Relaxed structures from a DFT study of interstitial Mg at the threading edge (a-type) dislocation in AlN (P63mc)

They can include metastable forms and reference structures, such as a clean host or a free molecule. Learned potentials proposed many of the starting structures, and made any amorphous part.

The defect in the perfect supercell (Al336MgN336, charge -2), relaxed in r2SCAN:
673
Lattice="17.088 -18.8346 0 20.1949 18.8346 0 0 0 9.9566" pbc="T T T"
Al 21.827 -14.338 0.013
Al 6.229 1.795 -0.001
Al 7.791 4.483 -0.001
Al 18.784 -14.335 0.18
N 17.171 -15.316 0.307
Mg 17.086 -17.384 0.372
N 13.945 -11.62 1.823
N 17.099 -11.628 1.812
N 34.155 1.766 1.828
N 32.567 4.496 1.831
N 21.829 -14.326 1.909
N 10.861 -11.654 1.869
N 20.237 -11.617 1.857
N 23.322 -11.646 1.898
N 9.315 -8.968 1.879
N 12.415 -8.952 1.869
N 15.531 -8.954 1.865
N 18.649 -8.953 1.873
N 24.864 -8.962 1.892
N 21.765 -8.948 1.884
N 7.768 -6.283 1.888
N 10.87 -6.273 1.883
N 13.979 -6.27 1.879
N 17.089 -6.269 1.879
N 20.199 -6.269 1.883
N 23.308 -6.269 1.888
N 26.411 -6.277 1.891
N 29.514 -6.284 1.89
N 6.22 -3.6 1.894
N 9.324 -3.589 1.891
N 12.429 -3.585 1.888
N 15.536 -3.583 1.886
N 18.643 -3.583 1.887
N 21.75 -3.583 1.888
N 24.856 -3.586 1.888
N 27.959 -3.591 1.887
N 31.063 -3.598 1.885
N 1.569 -0.947 1.895
N 4.673 -0.917 1.897
N 7.777 -0.902 1.897
N 10.881 -0.898 1.894
N 13.985 -0.896 1.892
N 17.09 -0.895 1.89
N 20.195 -0.895 1.889
N 23.3 -0.896 1.888
N 26.403 -0.899 1.885
N 29.506 -0.903 1.88
N 32.61 -0.913 1.874
N 35.716 -0.93 1.86
N 3.14 1.769 1.902
N 6.241 1.797 1.902
N 9.338 1.794 1.899
N 12.437 1.794 1.896
N 15.539 1.794 1.894
N 18.642 1.794 1.892
N 21.745 1.793 1.89
N 24.848 1.793 1.886
N 27.949 1.791 1.879
N 31.048 1.791 1.869
N 7.8 4.489 1.902
N 10.89 4.485 1.898
N 13.988 4.483 1.896
N 17.09 4.482 1.894
N 20.193 4.482 1.892
N 23.296 4.482 1.888
N 26.396 4.483 1.882
N 29.491 4.485 1.871
N 9.332 7.178 1.897
N 12.433 7.173 1.896
N 15.537 7.171 1.895
N 18.641 7.17 1.893
N 21.746 7.17 1.891
N 24.85 7.171 1.887
N 27.953 7.174 1.879
N 10.878 9.865 1.894
N 13.981 9.859 1.893
N 17.087 9.857 1.893
N 20.194 9.857 1.893
N 23.3 9.857 1.891
N 26.407 9.859 1.887
N 15.53 12.542 1.89
N 18.639 12.542 1.892
N 21.748 12.542 1.893
N 24.859 12.541 1.892
N 17.08 15.221 1.885
N 20.193 15.226 1.895
N 23.311 15.217 1.897
N 15.436 -14.29 1.978
N 18.768 -14.268 2.085
Al 17.095 -15.246 2.254
N 17.085 -17.149 2.364
Al 13.913 -15.269 2.394
Al 12.427 -12.558 2.441
Al 15.519 -12.485 2.39
Al 17.088 -9.855 2.449
Al 20.292 -15.267 2.481
Al 21.759 -12.55 2.492
Al 18.668 -12.464 2.459
Al 10.873 -9.866 2.462
Al 13.971 -9.853 2.45
Al 23.307 -9.862 2.482
Al 26.41 -9.867 2.484
Al 20.209 -9.848 2.468
Al 9.322 -7.177 2.473
Al 12.425 -7.169 2.468
Al 15.534 -7.171 2.464
Al 18.643 -7.17 2.469
Al 21.753 -7.167 2.476
Al 24.857 -7.174 2.48
Al 27.961 -7.178 2.481
Al 4.667 -4.497 2.486
Al 7.77 -4.489 2.481
Al 10.874 -4.483 2.477
Al 13.981 -4.483 2.474
Al 17.088 -4.483 2.474
Al 20.196 -4.482 2.476
Al 23.303 -4.482 2.478
Al 26.408 -4.485 2.478
Al 29.513 -4.488 2.477
Al 3.119 -1.817 2.494
Al 6.22 -1.801 2.487
Al 9.323 -1.795 2.484
Al 12.429 -1.794 2.481
Al 15.536 -1.794 2.479
Al 18.642 -1.794 2.479
Al 21.748 -1.793 2.478
Al 24.854 -1.794 2.477
Al 27.96 -1.796 2.474
Al 31.065 -1.8 2.47
Al 34.168 -1.813 2.466
Al 35.642 0.837 2.539
Al 4.686 0.885 2.488
Al 7.777 0.895 2.489
Al 10.88 0.896 2.486
Al 13.984 0.896 2.484
Al 17.089 0.896 2.482
Al 20.194 0.896 2.48
Al 23.3 0.896 2.478
Al 26.404 0.895 2.474
Al 29.508 0.894 2.466
Al 32.607 0.891 2.452
Al 6.245 3.59 2.51
Al 9.334 3.586 2.492
Al 12.433 3.586 2.487
Al 15.537 3.586 2.484
Al 18.642 3.586 2.482
Al 21.747 3.586 2.48
Al 24.851 3.586 2.476
Al 27.953 3.586 2.469
Al 31.051 3.589 2.457
Al 7.772 6.278 2.489
Al 10.877 6.277 2.487
Al 13.982 6.276 2.485
Al 17.088 6.276 2.484
Al 20.194 6.276 2.482
Al 23.301 6.276 2.478
Al 26.407 6.276 2.473
Al 29.513 6.276 2.462
Al 12.427 8.966 2.484
Al 15.534 8.965 2.484
Al 18.641 8.966 2.483
Al 21.748 8.966 2.481
Al 24.855 8.965 2.478
Al 27.963 8.965 2.471
Al 13.978 11.653 2.481
Al 17.087 11.654 2.482
Al 20.195 11.655 2.482
Al 23.303 11.654 2.482
Al 26.412 11.653 2.479
Al 15.529 14.34 2.477
Al 18.641 14.343 2.481
Al 21.749 14.343 2.485
Al 20.195 17.037 2.48
Al 1.641 0.833 2.555
N 20.265 -15.284 4.343
N 12.424 -12.554 4.348
N 15.523 -12.415 4.251
N 18.648 -12.426 4.311
N 17.087 -9.821 4.35
N 34.061 3.535 4.258
N 17.043 -15.182 4.429
N 21.745 -12.553 4.394
N 10.869 -9.861 4.361
N 23.307 -9.861 4.382
N 26.412 -9.866 4.384
N 13.964 -9.832 4.351
N 20.21 -9.833 4.368
N 9.321 -7.176 4.373
N 12.422 -7.16 4.367
N 15.532 -7.154 4.363
N 18.645 -7.155 4.367
N 21.755 -7.16 4.375
N 24.857 -7.173 4.38
N 27.961 -7.179 4.381
N 4.669 -4.5 4.384
N 7.773 -4.491 4.381
N 10.876 -4.48 4.377
N 13.982 -4.475 4.374
N 17.089 -4.475 4.373
N 20.197 -4.476 4.375
N 23.303 -4.479 4.378
N 26.406 -4.486 4.378
N 29.509 -4.493 4.377
N 3.124 -1.821 4.393
N 6.229 -1.807 4.386
N 9.33 -1.796 4.383
N 12.433 -1.791 4.381
N 15.537 -1.79 4.379
N 18.642 -1.79 4.378
N 21.747 -1.791 4.378
N 24.851 -1.794 4.377
N 27.953 -1.8 4.373
N 31.053 -1.808 4.369
N 34.154 -1.828 4.366
N 1.661 0.836 4.404
N 35.601 0.821 4.386
N 4.708 0.876 4.378
N 7.789 0.892 4.387
N 10.886 0.896 4.386
N 13.987 0.897 4.383
N 17.09 0.898 4.381
N 20.194 0.897 4.38
N 23.296 0.896 4.377
N 26.397 0.894 4.373
N 29.492 0.889 4.364
N 32.576 0.877 4.352
N 6.232 3.587 4.408
N 9.333 3.587 4.391
N 12.435 3.587 4.386
N 15.538 3.587 4.384
N 18.641 3.586 4.382
N 21.744 3.586 4.379
N 24.846 3.585 4.375
N 27.944 3.585 4.368
N 31.035 3.586 4.357
N 7.772 6.28 4.388
N 10.878 6.277 4.387
N 13.983 6.276 4.385
N 17.088 6.275 4.383
N 20.193 6.275 4.381
N 23.298 6.275 4.378
N 26.402 6.276 4.373
N 29.506 6.279 4.362
N 12.428 8.965 4.384
N 15.534 8.964 4.383
N 18.641 8.963 4.382
N 21.747 8.963 4.381
N 24.853 8.964 4.378
N 27.959 8.966 4.371
N 13.977 11.65 4.381
N 17.086 11.651 4.381
N 20.194 11.65 4.382
N 23.302 11.651 4.382
N 26.411 11.652 4.379
N 15.523 14.332 4.376
N 18.639 14.338 4.38
N 21.749 14.339 4.383
N 20.193 17.037 4.383
Al 15.375 -14.247 4.613
Al 17.079 -17.125 4.651
Al 18.722 -14.273 4.712
Al 10.875 -11.662 4.944
Al 13.975 -11.634 4.945
Al 17.081 -11.626 4.932
Al 15.528 -8.956 4.943
Al 31.051 1.792 4.947
Al 21.736 -14.365 5.029
Al 23.295 -11.665 4.978
Al 20.198 -11.634 4.977
Al 9.32 -8.971 4.959
Al 12.42 -8.957 4.952
Al 18.644 -8.957 4.95
Al 21.755 -8.959 4.967
Al 24.855 -8.971 4.972
Al 7.768 -6.282 4.967
Al 10.871 -6.274 4.963
Al 13.978 -6.272 4.958
Al 17.088 -6.274 4.957
Al 20.197 -6.273 4.963
Al 23.305 -6.275 4.968
Al 26.408 -6.28 4.969
Al 29.514 -6.283 4.969
Al 6.217 -3.593 4.974
Al 9.321 -3.587 4.97
Al 12.427 -3.586 4.967
Al 15.535 -3.586 4.965
Al 18.642 -3.586 4.965
Al 21.749 -3.586 4.967
Al 24.856 -3.587 4.967
Al 27.961 -3.59 4.966
Al 31.066 -3.594 4.964
Al 1.569 -0.907 5.018
Al 4.668 -0.902 4.981
Al 7.77 -0.898 4.976
Al 10.876 -0.897 4.973
Al 13.982 -0.897 4.971
Al 17.089 -0.897 4.969
Al 20.195 -0.897 4.968
Al 23.301 -0.897 4.967
Al 26.407 -0.898 4.964
Al 29.511 -0.9 4.959
Al 32.616 -0.904 4.952
Al 35.708 -0.926 4.989
Al 3.151 1.787 4.995
Al 6.227 1.79 4.986
Al 9.327 1.793 4.979
Al 12.431 1.793 4.975
Al 15.536 1.793 4.973
Al 18.641 1.793 4.971
Al 21.747 1.793 4.969
Al 24.851 1.793 4.965
Al 27.954 1.792 4.959
Al 34.128 1.792 4.953
Al 7.768 4.483 4.988
Al 10.876 4.483 4.978
Al 13.982 4.483 4.975
Al 17.088 4.483 4.973
Al 20.194 4.483 4.971
Al 23.299 4.483 4.968
Al 26.403 4.483 4.962
Al 29.504 4.484 4.954
Al 32.606 4.476 4.954
Al 9.318 7.172 4.976
Al 12.426 7.172 4.975
Al 15.534 7.173 4.973
Al 18.641 7.173 4.972
Al 21.748 7.173 4.97
Al 24.854 7.173 4.966
Al 27.962 7.173 4.959
Al 10.873 9.862 4.973
Al 13.979 9.861 4.972
Al 17.088 9.862 4.972
Al 20.195 9.863 4.972
Al 23.302 9.863 4.97
Al 26.409 9.861 4.966
Al 15.531 12.548 4.97
Al 24.858 12.549 4.972
Al 18.642 12.553 4.971
Al 21.748 12.554 4.973
Al 17.081 15.232 4.965
Al 20.196 15.25 4.972
Al 23.307 15.237 4.978
Al 16.914 -15.098 6.458
N 15.274 -14.174 6.459
N 17.046 -17.125 6.591
N 18.674 -14.218 6.555
N 10.86 -11.654 6.842
N 13.956 -11.615 6.843
N 17.071 -11.639 6.837
N 15.53 -8.948 6.843
N 31.047 1.788 6.846
N 34.145 1.809 6.84
N 21.699 -14.371 6.916
N 23.301 -11.661 6.875
N 20.198 -11.632 6.873
N 9.315 -8.968 6.858
N 18.642 -8.954 6.85
N 21.756 -8.955 6.865
N 24.858 -8.968 6.871
N 12.414 -8.95 6.85
N 7.768 -6.283 6.867
N 10.87 -6.272 6.862
N 13.979 -6.268 6.858
N 17.089 -6.267 6.857
N 20.198 -6.27 6.863
N 23.306 -6.272 6.867
N 26.409 -6.279 6.869
N 29.514 -6.284 6.869
N 6.22 -3.598 6.873
N 9.323 -3.588 6.87
N 12.429 -3.584 6.867
N 15.536 -3.582 6.865
N 18.643 -3.582 6.865
N 21.749 -3.584 6.866
N 24.855 -3.587 6.867
N 27.958 -3.592 6.865
N 31.063 -3.596 6.864
N 1.559 -0.899 6.898
N 4.676 -0.911 6.879
N 7.778 -0.901 6.875
N 10.881 -0.897 6.873
N 13.985 -0.895 6.87
N 17.09 -0.895 6.869
N 20.195 -0.895 6.868
N 23.299 -0.897 6.867
N 26.403 -0.899 6.864
N 29.506 -0.903 6.859
N 32.612 -0.904 6.853
N 35.714 -0.932 6.871
N 3.165 1.772 6.855
N 6.238 1.788 6.881
N 9.334 1.793 6.877
N 12.435 1.794 6.874
N 15.538 1.794 6.872
N 18.642 1.794 6.87
N 21.745 1.793 6.868
N 24.848 1.792 6.864
N 27.949 1.791 6.858
N 7.767 4.484 6.883
N 10.879 4.484 6.877
N 13.985 4.483 6.874
N 17.089 4.483 6.872
N 20.193 4.482 6.87
N 23.296 4.482 6.867
N 26.397 4.483 6.861
N 29.495 4.484 6.852
N 32.592 4.48 6.851
N 9.323 7.174 6.876
N 12.43 7.172 6.874
N 15.535 7.171 6.873
N 18.641 7.171 6.872
N 21.746 7.171 6.869
N 24.85 7.172 6.865
N 27.954 7.174 6.858
N 10.875 9.863 6.872
N 13.98 9.859 6.872
N 17.087 9.858 6.871
N 20.194 9.858 6.871
N 23.3 9.859 6.869
N 26.406 9.86 6.865
N 15.53 12.543 6.868
N 18.64 12.545 6.87
N 21.748 12.546 6.872
N 24.857 12.545 6.87
N 17.078 15.226 6.863
N 20.195 15.235 6.87
N 23.307 15.232 6.874
Al 14.048 -15.22 7.408
Al 12.427 -12.56 7.417
Al 15.518 -12.584 7.382
Al 18.626 -12.585 7.397
Al 10.875 -9.867 7.439
Al 17.082 -9.863 7.427
Al 20.194 -9.858 7.448
Al 13.976 -9.849 7.433
Al 12.425 -7.168 7.447
Al 15.534 -7.17 7.443
Al 18.641 -7.173 7.447
Al 31.067 -1.795 7.448
Al 34.168 -1.803 7.45
Al 29.51 0.894 7.445
Al 32.618 0.904 7.436
Al 35.739 0.921 7.391
Al 27.956 3.586 7.447
Al 31.063 3.584 7.434
Al 29.515 6.275 7.44
Al 27.963 8.965 7.45
Al 21.728 -12.586 7.459
Al 23.297 -9.873 7.458
Al 26.406 -9.87 7.462
Al 9.322 -7.177 7.452
Al 21.75 -7.172 7.455
Al 24.854 -7.178 7.458
Al 27.96 -7.178 7.46
Al 4.663 -4.489 7.462
Al 7.769 -4.488 7.46
Al 10.874 -4.483 7.456
Al 13.981 -4.482 7.453
Al 17.088 -4.482 7.452
Al 20.195 -4.483 7.454
Al 23.302 -4.484 7.457
Al 26.408 -4.487 7.457
Al 29.514 -4.488 7.456
Al 3.107 -1.788 7.467
Al 6.218 -1.798 7.466
Al 9.323 -1.794 7.463
Al 12.429 -1.793 7.46
Al 15.535 -1.793 7.458
Al 18.642 -1.793 7.457
Al 21.748 -1.794 7.457
Al 24.854 -1.795 7.455
Al 27.96 -1.796 7.452
Al 4.669 0.898 7.47
Al 7.773 0.897 7.47
Al 10.878 0.897 7.465
Al 13.983 0.897 7.462
Al 17.089 0.896 7.46
Al 20.194 0.896 7.458
Al 23.3 0.896 7.456
Al 26.405 0.895 7.452
Al 1.543 1.01 7.47
Al 6.174 3.587 7.468
Al 9.314 3.587 7.466
Al 12.427 3.587 7.464
Al 15.535 3.586 7.462
Al 18.641 3.586 7.461
Al 21.747 3.586 7.458
Al 24.852 3.586 7.454
Al 7.758 6.273 7.466
Al 10.871 6.276 7.465
Al 13.98 6.276 7.463
Al 17.088 6.276 7.462
Al 20.194 6.276 7.46
Al 23.301 6.276 7.457
Al 26.408 6.276 7.451
Al 12.425 8.965 7.462
Al 15.534 8.966 7.462
Al 18.641 8.966 7.461
Al 21.748 8.966 7.459
Al 24.855 8.966 7.456
Al 13.978 11.654 7.459
Al 17.087 11.656 7.459
Al 20.195 11.657 7.46
Al 23.302 11.656 7.46
Al 26.411 11.655 7.457
Al 15.53 14.342 7.455
Al 18.642 14.35 7.456
Al 21.749 14.35 7.461
Al 20.202 17.052 7.462
Al 19.91 -15.313 7.557
Al 17.452 -15.724 8.525
N 13.97 -15.244 9.335
N 12.413 -12.551 9.316
N 15.53 -12.578 9.309
N 18.67 -12.593 9.337
N 10.871 -9.863 9.34
N 13.979 -9.851 9.328
N 17.092 -9.861 9.324
N 20.201 -9.849 9.344
N 12.427 -7.168 9.346
N 15.536 -7.168 9.343
N 18.643 -7.167 9.347
N 31.053 -1.806 9.347
N 34.141 -1.838 9.345
N 35.661 0.823 9.286
N 29.497 0.89 9.345
N 32.589 0.884 9.332
N 27.948 3.584 9.346
N 31.044 3.581 9.331
N 29.508 6.278 9.341
N 27.961 8.965 9.349
N 21.778 -12.542 9.361
N 23.31 -9.856 9.358
N 26.413 -9.864 9.362
N 9.323 -7.177 9.351
N 21.752 -7.165 9.353
N 24.857 -7.171 9.358
N 27.961 -7.178 9.359
N 4.677 -4.511 9.361
N 7.776 -4.493 9.359
N 10.878 -4.483 9.355
N 13.984 -4.48 9.352
N 17.09 -4.479 9.352
N 20.196 -4.479 9.354
N 23.302 -4.48 9.356
N 26.406 -4.486 9.356
N 29.509 -4.492 9.355
N 3.15 -1.855 9.362
N 6.234 -1.809 9.365
N 9.332 -1.798 9.362
N 12.434 -1.794 9.359
N 15.538 -1.791 9.357
N 18.642 -1.791 9.356
N 21.747 -1.792 9.356
N 24.851 -1.794 9.355
N 27.953 -1.799 9.352
N 1.656 0.773 9.383
N 4.706 0.879 9.369
N 7.792 0.89 9.369
N 10.888 0.894 9.364
N 13.988 0.897 9.361
N 17.09 0.897 9.36
N 20.194 0.897 9.358
N 23.297 0.896 9.356
N 26.398 0.894 9.351
N 6.27 3.583 9.365
N 9.346 3.585 9.366
N 12.439 3.586 9.364
N 15.539 3.586 9.362
N 18.642 3.586 9.36
N 21.745 3.585 9.357
N 24.847 3.585 9.353
N 7.782 6.282 9.367
N 10.882 6.278 9.364
N 13.985 6.276 9.363
N 17.089 6.275 9.361
N 20.194 6.274 9.36
N 23.299 6.274 9.356
N 26.403 6.275 9.351
N 12.428 8.965 9.362
N 15.534 8.963 9.361
N 18.64 8.962 9.36
N 21.747 8.962 9.359
N 24.854 8.963 9.356
N 13.976 11.649 9.359
N 17.084 11.648 9.359
N 20.194 11.647 9.36
N 23.304 11.648 9.36
N 26.414 11.648 9.356
N 15.521 14.329 9.354
N 18.636 14.33 9.357
N 21.751 14.33 9.363
N 20.193 17.006 9.363
N 20.309 -15.238 9.497
Al 15.572 -14.395 9.926
Al 10.875 -11.662 9.924
Al 13.979 -11.665 9.888
Al 17.098 -11.685 9.877
Al 20.214 -11.657 9.916
Al 9.323 -8.972 9.936
Al 12.428 -8.968 9.928
Al 15.538 -8.975 9.921
Al 18.641 -8.972 9.929
Al 21.752 -8.965 9.942
Al 24.857 -8.967 9.949
Al 7.77 -6.283 9.945
Al 10.875 -6.278 9.94
Al 13.982 -6.279 9.936
Al 17.089 -6.278 9.936
Al 20.195 -6.278 9.94
Al 23.303 -6.277 9.945
Al 26.409 -6.279 9.947
Al 29.514 -6.282 9.947
Al 9.323 -3.589 9.948
Al 12.429 -3.588 9.945
Al 15.535 -3.588 9.943
Al 18.642 -3.587 9.943
Al 21.748 -3.588 9.945
Al 24.855 -3.588 9.945
Al 27.961 -3.59 9.944
Al 31.066 -3.593 9.941
Al 1.595 -0.964 9.94
Al 4.669 -0.906 9.95
Al 13.983 -0.898 9.949
Al 17.089 -0.897 9.947
Al 20.195 -0.897 9.946
Al 23.301 -0.898 9.945
Al 26.407 -0.898 9.942
Al 29.512 -0.899 9.937
Al 32.615 -0.901 9.929
Al 35.7 -0.93 9.9
Al 18.642 1.793 9.949
Al 21.747 1.793 9.947
Al 24.852 1.792 9.943
Al 27.956 1.792 9.937
Al 31.061 1.793 9.925
Al 34.183 1.773 9.879
Al 20.194 4.483 9.949
Al 23.299 4.483 9.946
Al 26.405 4.482 9.94
Al 29.51 4.482 9.929
Al 32.613 4.483 9.896
Al 21.748 7.172 9.948
Al 24.855 7.172 9.944
Al 27.963 7.171 9.937
Al 20.195 9.861 9.95
Al 23.302 9.86 9.948
Al 26.411 9.859 9.944
Al 15.53 12.546 9.947
Al 18.64 12.548 9.948
Al 24.861 12.542 9.949
Al 17.079 15.225 9.943
Al 23.311 -11.653 9.953
Al 6.219 -3.595 9.95
Al 7.773 -0.899 9.953
Al 10.878 -0.898 9.951
Al 3.121 1.768 9.955
Al 9.33 1.792 9.955
Al 12.433 1.793 9.953
Al 15.537 1.793 9.951
Al 10.884 4.483 9.955
Al 13.985 4.483 9.953
Al 17.089 4.483 9.951
Al 9.325 7.175 9.954
Al 12.429 7.173 9.953
Al 15.535 7.172 9.952
Al 18.641 7.172 9.95
Al 10.874 9.864 9.951
Al 13.979 9.86 9.95
Al 17.087 9.86 9.95
Al 21.749 12.547 9.95
Al 20.193 15.232 9.951
Al 23.317 15.216 9.953
